First-principles data

alpha-quartz GeO₂, Na replacing Ge by DD-RSH-CAM (remark: this charge state isn't settled) → distance between Na and its nearest neighbor O in the -3 charge state 2.17 Å, Na displacement from the ideal lattice site, charge state -3 0.31 Å
CuAu-I ordered InGaAs2 (P-4m2), vacancy of Ga next to interstitial H, In and Ga in alternate (001) planes (the real alloy is mostly random), charge -2, atom: As with 1 Ga at 2.42 Å and 2 In at 2.60 Å, 2.3 Å from the defect by r2SCAN meta-GGA → ground-state Bader charge of As -0.57 e, Bader charge difference Δq of As (defective minus pristine crystal) 0.12 e
one Cs atom on a free-standing 1H-WS₂ sheet with an isolated W vacancy by HSE06+rVV10 on r²SCAN+rVV10 geometries (remark: not checked against measurements) → energy barrier for passing through the monolayer from the landing site 5.57 eV
missing O atom near the interface of amorphous Al₂O₃ with amorphous InGa₃Zn₂O₈, z = 3.1 Å into a-Al₂O₃ (z = 0 at interface 2), bonding neighbors: 3 Al, E_F = 0 at the a-InGa₃Zn₂O₈ VBM, O₂ molecules as chemical potential reference by HISS (remark: one site in one model; not checked against measurements) → formation energy for a defect charge of +1 1.92 eV, formation energy for a defect charge of 0 6.19 eV
(110) 180° DW in the tetragonal phase of PbTiO₃, in-plane strain η_1 = η_2 = +1% (Voigt), polar axis along 3 by HSE06 on r²SCAN+rVV10 geometries (remark: not checked against measurements) → σ_DW 172.8 mJ/m²
bare Si(100) p(2×2) surface with tilted dimers, F atom (bonded to Si of the surface; F-surface Si 1.60 Å) of reacted NF3 (split into N (on Si) and 3 × F (on Si)), at a coverage of 0.85/nm² by r²SCAN ΔSCF on r²SCAN+rVV10 geometries (remark: not checked against measurements; other products may be lower) → F 1s core-electron binding energy shift (ΔCEBE) relative to F bound to N in an isolated NF₃ molecule -4.31 eV, F 1s initial-state shift vs. N-bound F in NF₃(g) -2.29 eV, core-hole screening part of the F 1s CLS relative to F bonded to N in an isolated NF₃ molecule -2.02 eV
S substituting for Co at the Σ9 (221)[1-10] symmetric tilt grain boundary in fluorite CoSi2, GB solute coverage = 0.79 atoms nm⁻² by RPBE (remark: not checked against measurements; the solute's site lies off the boundary plane) → most-stable-site segregation energy, bulk CoSi₂ same-site reference, negative when bound -0.03 eV
decomposition of CH₃CH₂CH₂CH* into CH₃CH₂CH₂C* and H* over Ni/Si-terminated NiSi(010) (lattice constants ordered b < a < c) by rev-vdW-DF2 (remark: this method missed its lab check) → transition-state energy relative to the adsorbed reactant 0.85 eV
Mo(NH)(OH)Cl₂(ad) → Mo(NH)(OH)Cl(ad) + Cl(ad) on β-Mo₂N(001) (Mo/N-terminated) by harmonic transition-state theory on r²SCAN+rVV10//rev-vdW-DF2 (remark: the same calculation in rev-vdW-DF2 missed its lab check on barriers; the program warned about an electronic state) → log₁₀ of the forward rate constant k_f (s⁻¹) at 200 °C 5.4, log₁₀ of the forward rate constant k_f (s⁻¹) at 300 °C 6.8, log₁₀ of the forward rate constant k_f (s⁻¹) at 400 °C 7.7, lg(k_rev/s⁻¹) at 300 °C, site-normalised, unit coverages 7.1
gas-phase DI channel e⁻ + CHFBrI → 2e⁻ + CHBrI⁺ + F by r²SCAN-D4//ωB97X-D3(BJ) → thermochemical threshold E_th(0 K) 12.35 eV
unimolecular gas-phase decomposition of Rh(CO)₂(NO) to Rh(CO)(NO) + CO by ωB97M-V//ωB97X-D3(BJ) (remark: not checked against measurements) → energy required to break the bond at T = 0 K 1.06 eV
the gas-phase reaction MoCl5 + SiH3OSiOSiH3 → Mo(SiCl(OSiH3)2)Cl4, second reactant: a molecular model of a twofold Si, which is a silylene; surface modeled: silica by PBE0-D3(BJ)//ωB97X-D3(BJ) (remark: not checked against measurements; the new group bends back onto the metal, which a surface may not allow) → enthalpy change from reactants to products at 298 K -229.3 kJ mol⁻¹
amorphous In-Ga-Zn-O (In:Ga:Zn = 2:1:2), O atom (bonded to 2 In and 1 Zn; 3.92 Å from the defect) at interstitial H (charge -1; as H on metal; nearest metals Zn at 1.6 Å, In at 2.0 Å, Zn at 2.8 Å, Zn at 3.5 Å and Zn at 3.6 Å) by r2SCAN meta-GGA (remark: such values missed their lab check; a learned potential made the glass; usually not the lowest form at this charge) → ¹⁷O quadrupole coupling constant (C_Q) 5.38 MHz, EFG tensor asymmetry 0.36
diamond (C), Cr interstitial, charge q = 0, n_def = 1×10²⁰ cm⁻³ by PBEsol (partly with r²SCAN force constants) + T-matrix and Boltzmann transport (remark: the same calculation in r2SCAN missed its lab check; from a small supercell, whose images affect the defect strongly; rough, as a distortion around the defect is nearly unstable) → lattice thermal conductivity κ_L at 300 K for a boundary mean free path of 20 nm 53.3 W/(m K), lattice thermal conductivity κ_L at 300 K for a boundary mean free path of 100 nm 110 W/(m K), lattice thermal conductivity κ_L at 300 K for a boundary mean free path of 1000 nm 155 W/(m K)
unmodified nickel (111), ordered monolayer of the thiol C2H6S (R-SH → RS* + ½ H2, R = ethyl), 4.81 × 10¹⁴ molecules/cm², 1 per cell by r²SCAN+rVV10 on rev-vdW-DF2 geometries (remark: not checked against measurements) → average reaction energy per adsorbate (uncoated surface and gas as reference, negative = favourable) -1.93 eV, work function of the bare surface 5.02 eV
Ir/β-Si₃N₄(0001) (single adatom, clean surface) by transition-state theory on rev-vdW-DF2 with r²SCAN+rVV10's prefactor (remark: the same calculation in r2SCAN+rVV10 missed its lab check on barriers; the surface is metastable, as it has a lower form) → jump rate per path along the easiest diffusion direction at 25 °C 1.9e-32 s⁻¹, jump rate per path along the easiest diffusion direction at 100 °C 1.6e-23 s⁻¹, jump rate per path along the easiest diffusion direction at 250 °C 2.2e-13 s⁻¹, jump rate per path along the easiest diffusion direction at 400 °C 9.5e-08 s⁻¹
gas-phase reaction Mo(CO)5(PMe3) → Mo(CO)5 + PMe3 by a collision-limit estimate on CCSD(T)//PBE0-D3(BJ) (remark: not checked against measurements) → log10 of an upper bound on the high-pressure rate constant in s⁻¹ at 200 °C -3.9, log10 of an upper bound on the high-pressure rate constant in s⁻¹ at 300 °C -0.1, log10 of an upper bound on the high-pressure rate constant in s⁻¹ at 400 °C 2.6
amorphous SiO₂ with a free OH density of 1.4 nm⁻², etch step (*O)SiF3 + HF(g) → *OH + SiF4(g) (HF breaking the last Si-O back bond, with a neighbouring group of the surface as the proton's relay; once the site has reacted with 2 HF), at the Si atom initially coordinated to three F at 1.56, 1.57 and 1.58 Å and one O at 1.59 Å, breaking the 1.59 Å bond, 1.45 nm² supercell by HSE06-D3(BJ)//r²SCAN+rVV10 with a ωB97M-V cluster correction (remark: not checked against measurements; one patch of a glass that a learned potential made; one site of one small amorphous model; the surface is metastable, as it has a lower form) → reactant adsorption energy (negative if bound) -0.42 eV, net energy change from isolated reactants to isolated products 0.06 eV, relative energy of the adsorbed product state (separated reactants = 0) -0.26 eV, energy required to desorb the volatile reaction product 0.32 eV
baddeleyite-type HfO₂, C replacing O complexed with Sc replacing Hf, C1-symmetric defect at the 3-fold O site, q = +2 by HSE06 at r²SCAN's lattice → length of the shortest C–O bond at the defect center 1.361 Å
gaseous trifluoroacetylacetone (enol) (Htfac), C atom (bonded to H and 2 C), isolated molecule by RPBE ΔSCF on r²SCAN+rVV10 geometries → carbon 1s ionisation energy referred to the vacuum level and calibrated against one measured line 290.78 eV, C 1s binding energy shift relative to C bonded to 4 H in gas-phase CH₄ -0.06 eV
BPSG with an atomic ratio B:P:Si = 3:2:14 (modeled as Si₂₈B₆P₄O₇₅), reaction Si-O + H2O → Si-OH + H-O of one molecule with one Si-O bond, at a typical Si–O–Si linkage of 143°, breaking bond 1.62 Å, target Si bonded to 4 O, leaving O to 2 Si by rev-vdW-DF2 on r²SCAN+rVV10 geometries (remark: the same calculation in r2SCAN+rVV10 missed its lab check on reaction energies; the glass is a bond-switching model) → Δ_rE relative to the infinitely separated molecule and glass, negative if exoergic 0.23 eV
monoclinic (P21/c) HfO2 with La on 6.25% of the cation sites, Ce on 3.12% of the cation sites and compensating vacancies on 1.56% of the O sites, stress-free, one quasi-random Hf29La2CeO63 cell by r2SCAN meta-GGA (remark: not checked against measurements) → minimum pseudocubic lattice parameter 5.154 Å, intermediate-length cell edge in the pseudocubic setting 5.230 Å, longest pseudocubic lattice parameter 5.313 Å
4H-SiC, vacancy-assisted diffusion of substitutional Ge on Si sites, path: the lowest for long-range travel within one plane, charge -2 by DFT (PBEsol) (remark: a rival form or path lies close; the pair may not be bound; the supercell may bias an open shell's anisotropy; not checked against measurements) → dE_m/dε for in-plane biaxial strain, (001) plane (ε > 0 in tension) 62 meV/%, minimum strain derivative of the migration barrier over orientations, uniaxial stress along [100] (tensile strain positive) -60 meV/%, maximum strain derivative of the migration barrier over orientations, uniaxial stress along [100] (tensile strain positive) 172 meV/%
free-standing puckered SnSe ML with N at one Se site by HSE06 hybrid DFT (remark: such sites, shapes and spins missed their lab check) → net magnetic moment from spin at q = -1 0.0 μB, shortest N–Sn interatomic distance at charge -1 2.09 Å, q_Bader(N), charge state -1 -1.60 e, net magnetic moment from spin at q = -2 1 μB, shortest N–Sn interatomic distance at charge -2 2.17 Å, q_Bader(N), charge state -2 -1.62 e
gas-phase reaction AlH2(NH2) → AlH2 + NH2 by a collision-limit estimate on PBE0-D3(BJ) (remark: not checked against measurements) → log10 of an upper bound on the high-pressure rate constant in s⁻¹ at 200 °C -30.2, log10 of an upper bound on the high-pressure rate constant in s⁻¹ at 300 °C -21.8, log10 of an upper bound on the high-pressure rate constant in s⁻¹ at 400 °C -15.9
second transition state in the aqueous cleavage of the Si-N bond of Si(NHSiH3)2(OH)-NHSiH3 (a cluster model of silicon nitride) by HF with H3PO4, 3 further explicit waters, etchant at 1 mol/L, its parts already together, associative path; at this point: H transfer by ωB97M-V/SMD//B3LYP-D4 → Wiberg bond order between the central Si and the leaving N 0.62, IAO partial charge of the central Si 1.75 e, intrinsic atomic orbital (IAO) charge of the departing nitrogen -1.08 e
Ir(111), with a quarter layer of O in fcc hollows (2×2), F atom (bonded to C; one of 5 alike) of intact adsorbed hexafluorobutadiene, coverage 0.98 per nm² by RPBE ΔSCF on r²SCAN+rVV10 geometries (remark: its lab check passed, but had no case like this; at best metastable, as a reacted form is lower; a bond of the surface opens) → Fermi-referenced F 1s XPS binding energy calibrated to a single measured peak 686.01 eV
tetragonal P42/nmc phase of ZrO₂ with Sn on 6.25% of the cation sublattice and charge-uncompensated vacancies on 3.12% of the O sublattice, unstressed, disorder represented by a single Zr₃₀Sn₂O₆₂ quasirandom cell by r²SCAN+rVV10 → average Bader charge per Sn atom 1.45 e, average Bader charge per Zr atom 2.69 e, average Bader charge per O atom -1.35 e
interstitial F in amorphous In-Ga-Zn oxide (In:Ga:Zn = 10:1:1), charge -1, as a fluoride ion, with F bonded to In at 2.24 Å, Zn at 2.40 Å, In at 2.51 Å, In at 2.64 Å by r2SCAN meta-GGA (remark: a learned potential made the glass) → highest harmonic vibrational frequency of the defect atoms (host fixed) 283 cm-1, AIM charge q(F) of that atom -0.82 e
coherent epitaxial film of AlAs on the (001) surface of GaAs, mean line of the regular As atoms inside the AlAs in a stack by PBEsol on HSE06 geometries (remark: one small model of the interface) → σ(ΔE_B) over atoms for As 3d (initial state) 0.00 eV
initially bare MgO(100) surface at HCl coverage of 2.8 nm⁻², removal of one surface atom as H2O(g), lateral cell area of 1.41 nm² by RPBE//r²SCAN+rVV10 (remark: not checked against measurements; a rebuilt layer, which a real surface needn't reach; an upper bound) → removal energy at the easiest site found, with any ligands taken from the surface 1.16 eV
4H-SiC (P63mc) with In on 2.08% of the C sites (1.0×10²¹ cm⁻³), periodic array of neutral dopants, site beside 4 Si (hexagonal), at the undoped r2SCAN lattice, site symmetry 3m, no spin-orbit coupling by HSE06 on r²SCAN geometries (remark: not checked against measurements; another form is close in energy, and other methods may prefer it) → total moment μ_tot per dopant 1 μB, local spin moment m_In 0.24 μB, moment carried by the atoms neighbouring indium 0.19 μB